Computed values

Calculations on a two-dimensional structure of AgPbI3 in Cmc21 (number of layers: 1) with PET-OMAD-S+D3(BJ) (machine-learned potential) yield an E_form of -0.6 eV atom⁻¹.
Calculations on a P-on-S substitution (next to 3 Mg and 3 Pb) in MgPb2S3 in P-3m1 (1 in every 12 substituted) with DFT (r2SCAN) yield an a of 4.010 Å, a unit cell dimension c of 10.13 Å, a mean dopant–neighbour distance over the 6 closest atoms of 2.796 Å and a volume change per atom of -0.299 %.
With hybrid DFT (HSE06), we obtain for Rh3Ga(100) in Pmmn (t_film = 4.4 Å) a work function of 4.7 eV.
With rev-vdW-DF2, we obtain for TaPd2Cu(100) in I4/mmm (t_film = 3.8 Å) a γ_surf of 2.3 J m⁻².
Calculations on Y2NiF8(110) in C2/m (t_film = 5.5 Å) with DFT (r2SCAN) yield a total magnetic moment per atom of 0.2 μB/atom.
With LAK, we obtain for BaPbRu2O6 in P3m1 (remark: doubtful: it includes the strain energy of another functional's geometry) an E_form of -1.7 eV atom⁻¹.
Calculations on a neutral La vacancy (next to 4 Cl and 2 In) in La4InCl5 in C2/m (30-atom cell) with r²SCAN+SOC yield a near-Fermi-level density of states (DOS, window half-width ≈ 0.4 eV) of 0.435 states/eV per atom.
With DFT (PBEsol), we obtain for Hf4NbZn5 in P4/mmm a near-Fermi-level density of states (DOS, window half-width ≈ 0.4 eV) of 0.574 states/eV per atom.
With DFT (r2SCAN), we obtain for a neutral Al vacancy (site 3 of 5) in Ga3Al5P4As4 in R3m (48-atom cell) (remark: doubtful: the moment doesn't fit the electron count, so bands are partly filled on this k-mesh) a calculated width of the largest electronic gap close to EF of 0.988 eV and a calculated E_LUMO − E_HOMO of 0.000 eV.
With DFT (LDA), we obtain for Sn2GeSi2C in Cm (remark: doubtful: it includes the strain energy of another functional's geometry) a formation energy referenced to the Cm phases of Ge3Si2C and Sn3Si2C of 86.33 meV/atom.
With DFT (PBEsol), we obtain for a neutral vacancy on the Ge sublattice in Ti6FeGe2 in P-62m (27 atoms/cell) an average outward displacement of the defect's nearest neighbors of -0.026 Å and a maximum displacement of a host atom from its unrelaxed position of 0.043 Å.
Calculations on an Ag-on-Mg substitution in Mg4IrCu in I422 (1 in every 32 substituted) with hybrid DFT (HSE06) yield a near-Fermi-level density of states (DOS, window half-width ≈ 0.4 eV) of 0.204 states/eV per atom.
With DFT (r2SCAN), we obtain for ordered CdAl0.5Ga0.5BiTe in Pm a density of 6.150 g/cc, a mean nearest-neighbour (NN) spacing of 2.737 Å, an average distance d_avg from Ga to the 4 nearest atoms of 2.743 Å and an average distance d_avg from Al to the 4 nearest atoms of 2.738 Å.
Calculations on a two-dimensional structure of PbI2 in P3m1 (N = 4 layers) with rVV10 yield a conduction band minimum below the vacuum level of 4.1 eV.
With hybrid DFT (HSE06), we obtain for Ba2In2Bi2P in C2/m a calculated band gap of 0.0 eV.
Calculations on Sc2AlN in P63/mmc with DFT (LDA) yield a near-Fermi-level density of states (DOS, window half-width ≈ 0.4 eV) of 0.594 states/eV per atom.
Calculations on Fr3KBr3Cl in Amm2 with hybrid DFT (HSE06) yield a B0 of 11 GPa.
Calculations on a neutral vacancy on the Zr sublattice (site 1 of 3) in HfZr6N7 in C2/m (28 atoms/cell) with hybrid DFT (HSE06) yield a near-Fermi-level density of states (DOS, window half-width ≈ 0.4 eV) of 0.243 states/eV per atom.
Calculations on Sn4S2OSe3Te2 in Pm with r²SCAN+rVV10 (remark: doubtful: the cell and its end members may not have kept one structure) yield a formation energy referenced to the Pm phases of Sn4S3Se3Te2 and Sn4O3Se3Te2 of 24.68 meV/atom.
Calculations on TiMoAl4 in I-4m2 with HISS yield a near-Fermi-level density of states (DOS, window half-width ≈ 0.4 eV) of 0.383 states/eV per atom.
Calculations on MgZn2S3 in P63mc with optB88-vdW yield a calculated width of the largest electronic gap close to EF of 2.325 eV and a calculated E_LUMO − E_HOMO of 2.325 eV.
With DFT (r2SCAN), we obtain for CrCo2Ge in Fm-3m a near-Fermi-level density of states (DOS, window half-width ≈ 0.4 eV) of 0.470 states/eV per atom, a spin polarization near EF of 87.19 % and a maximum local spin moment of 2.230 μ_B.
With PET-OMAD-S (machine-learned potential), we obtain for In substituting for Au in YNiAu in P21/c (1 in 8) an energy of substitution of 0.5 eV.
With DFT (r2SCAN), we obtain for a Cd-on-Mg substitution in Mg3La4 in Cmmm (1 in every 12 substituted) a near-Fermi-level density of states (DOS, window half-width ≈ 0.4 eV) of 1.296 states/eV per atom.